{"compound": "GeF2 (germanium(II) fluoride)", "space_group": "Pnma", "method": "PBE0@PBE", "calculated lowest direct band-gap energy E_dir [eV]": 6.312}
{"compound": "Zr3VN4", "space_group": "Pm-3m", "system": "-0.5% biaxial strain in the (001) plane", "method": "RPBE", "density of states within about 0.4 eV of the Fermi energy [states/eV per atom]": 0.256, "maximum site-projected spin moment [Bohr magnetons]": 1.929}
{"compound": "TiRuIr2O8", "space_group": "Pmmm", "method": "DFT-PBE", "E_form [eV atom⁻¹]": -1.37}
{"compound": "Bi3TiAl2O9", "space_group": "P4/mmm", "method": "vdW-DF-C09", "remark": "doubtful", "density of states within about 0.4 eV of the Fermi energy [states/eV per atom]": 0.184}
{"compound": "Co2Ni3Si10", "space_group": "I4/mmm", "method": "MACE-MPA-0 (machine-learned potential)", "VRH shear modulus G [GPa]": 63.27, "Hill-averaged Young's modulus [GPa]": 170.5, "elastic stiffness c11 [GPa]": 282.8, "elastic stiffness c12 [GPa]": 116.9, "elastic stiffness c13 [GPa]": 159.1, "elastic stiffness c33 [GPa]": 237.9}
{"compound": "MnAu2", "space_group": "I4/mmm", "method": "DFT-PBEsol", "density of states within about 0.2 eV of the Fermi energy [states/eV per atom]": 0.314, "average Fermi velocity [10⁵ m/s]": 8.092, "electron spin polarization in an energy window around EF [%]": -0.45, "maximum site-projected spin moment [Bohr magnetons]": 3.698, "expt.": "ordered moment = 3.04 μB (tetragonal, for Mn, 290 K)"}
{"compound": "FeCoB", "space_group": "Cm", "system": "uniaxial strain ∥ [010]: +1.6%", "method": "PET-OMat-S (machine-learned potential)", "mean atomic volume [Å^3/atom]": 8.9}
{"compound": "SnZrGe2", "space_group": "P-4m2", "method": "MACE-MPA-0 (machine-learned potential)", "E_form [eV atom⁻¹]": 0.28}
{"compound": "TiWAgCu2", "space_group": "I4mm", "method": "DFT-PBEsol", "mean atomic volume [Å^3/atom]": 14.2}
{"compound": "MoSTe", "space_group": "R3m", "method": "GW (G₀W₀@PBE)", "calculated lowest direct band-gap energy E_dir [eV]": 1.689}
{"compound": "Li8GeO6", "space_group": "P6_3cm", "method": "PET-MAD-S 1.6 (machine-learned potential)", "VRH shear modulus G [GPa]": 56.36, "Hill-averaged Young's modulus [GPa]": 137.4, "elastic stiffness c11 [GPa]": 153.4, "elastic stiffness c12 [GPa]": 47.07, "elastic stiffness c13 [GPa]": 46.43, "elastic stiffness c33 [GPa]": 146.6}
{"compound": "ZnBi2O6", "space_group": "P4_2/mnm", "method": "MACE-MPA-0 (machine-learned potential)", "mean atomic volume [Å^3/atom]": 13.5}
{"compound": "Mg3S2Te", "space_group": "P3m1", "method": "DFT-HSE06", "calculated lowest direct band-gap energy E_dir [eV]": 2.114}
{"compound": "ordered InP0.5As0.5", "space_group": "P-4m2", "system": "uniaxial ε_[001] = +2%, ε⊥ = 0", "method": "DFT (LDA)", "remark": "without LO-TO splitting", "maximum zone-center phonon frequency (no LO-TO splitting) [cm-1]": 297}
{"compound": "Ti2CoAl3", "space_group": "P4mm", "method": "WC", "mean atomic volume [Å^3/atom]": 14.6}
{"compound": "HfSnC2", "space_group": "P3m1", "method": "DFT-PBE", "direction-averaged hole mass mh (harmonic mean) [mₑ]": 0.378}